We ran DFT-PBEsol on Mg3PtPd [Cmcm, orthorhombic] (remark: without LO-TO splitting) and found that its highest-frequency Γ mode without LO–TO splitting is 314 1/cm.

We ran DFT-PBEsol on a neutral vacant N site in Hf3ZrCN3 [Pm-3m, cubic] (supercell of 32 atoms) and found that its mean density of states in a window of roughly ±0.4 eV centred on EF is 0.289 states/eV per atom.

When a Zn-on-Ag substitution (5-fold site) in BaAg3Sn [I4mm, tetragonal] (site fraction 1/15) is calculated with r²SCAN+D3(BJ), the substitution energy is -0.28 eV.

When a neutral Cd antisite on the Pb site in PbCdSnS3 [P3m1, trigonal] (24 atoms per supercell, pure elements as reference) is calculated with PET-OMat-S (machine-learned potential), the formation enthalpy is 0.25 eV.

When Ta4Co3IrGe4 [R3m, rhombohedral] is calculated with DFT-PBEsol (remark: doubtful: the average over energy may be far from the value at the Fermi level itself, and can even change the other way), the mean density of states in a window of roughly ±0.4 eV centred on EF is 0.545 states/eV per atom.

We ran SevenNet-0+D3(BJ) (machine-learned potential) on a free-standing 2D crystal of SrS2O6 [R3, rhombohedral] (layer number N = 1) and found that its cleavage energy Ecl is 0.10 J m⁻².

When a Sr-on-Ca substitution in 6R-CaSi2 (site fraction 1/8) is calculated with OFR2 (remark: doubtful: it includes the strain energy of another functional's geometry), the substitution energy is 0.10 eV.

We ran DFT (r2SCAN) on CaTiSb2 [R-3m, rhombohedral] and found that its a-axis length is 4.099 Å and its lattice parameter c is 21.72 Å.

When FeCo2Ge2 [Pmma, orthorhombic] is calculated with MACE-MPA-0 (machine-learned potential), the compression modulus is 166 GPa.

We ran r²SCAN+D3(BJ) on Ti2Pd2GaBi [I-42d, tetragonal] and found that its heat of formation is -0.50 eV per atom.

When Zr3Ni4Ge2Si2 [Immm, orthorhombic] is calculated with vdW-DF-C09, the mean density of states in a window of roughly ±0.4 eV centred on EF is 0.412 states/eV per atom.

In experiments on bulk Co (phase not stated), the band gap is 0 eV (a metal, no gap). We ran hybrid DFT (HSE06) on the (0001) facet of Co [P6/mmm, hexagonal] (4.0 Å thick film) and found that its computed bandgap is 0.00 eV.

When a Ta-on-Sr substitution (17-fold site) in Sr3Zn11 [Immm, orthorhombic] (16.7% Ta doping) is calculated with hybrid DFT (HSE06), the mean density of states in a window of roughly ±0.4 eV centred on EF is 0.327 states/eV per atom.

When an In-on-Zn substitution (site 2 of 2) in ScZn2BiO6 [R3, rhombohedral] (site fraction 1/8) is calculated with DFT (r2SCAN), the substitution energy is -0.12 eV.

When MnCo4Ge6 [I-42m] is calculated with PET-OMat-S (machine-learned potential), the volume is 14.6 Å³ per atom.

We ran EAM (force field) on Pd4Fe7PtCo4Ni4 [I4mm, tetragonal] and found that its aggregate shear-wave velocity VS is 2.246 km s⁻¹ and its θD from the mean sound velocity is 328.0 K.

We ran hybrid DFT (HSE06) on a Ru-on-Rh substitution in Sr3InRhO6 [R-3c, rhombohedral] (site fraction 1/4) and found that its computed ε(lowest unoccupied) − ε(highest occupied) is 2.158 eV, its net spin magnetic moment per cell is 1 μB and its maximum atom-resolved spin moment is 0.822 μB.

We ran rev-vdW-DF2 on Ta5NbMo6 [Immm, orthorhombic] and found that its mean density of states in a window of roughly ±0.4 eV centred on EF is 0.752 states/eV per atom.

We ran rVV10 on the (110) facet of Sr2RuH6 [Fm-3m, cubic] (10.6 Å thick film) and found that its EA is 2.32 eV.

We ran hybrid DFT (HSE06) on the (11-20) facet of ordered Cr2In0.5Al0.5C [P-6m2, hexagonal] (5.7 Å thick film) and found that its computed bandgap is 0.00 eV.

We ran HISS on a (001) film of AuBiO2 (about 12 Å thick (on the ordered crystal's own axes), with Sb for the outermost Bi) and found that its EA is 3.44 eV.

We ran DFT (r2SCAN) on K2TlInO4 [P2/m] and found that its a-axis length is 5.861 Å, its length of lattice vector b is 3.375 Å and its lattice parameter c is 6.409 Å.

We ran HISS on the (100) facet of ordered Cd0.6Zn0.4S0.6Se0.4 [Imm2, orthorhombic] (8.1 Å thick film) and found that its valence band maximum below the vacuum level is 6.61 eV.

When a Be-on-Ni substitution in L12 Ni3Ge [Pm-3m, cubic] (site fraction 1/24) is calculated with DFT-PBEsol, the substitution energy is -0.11 eV.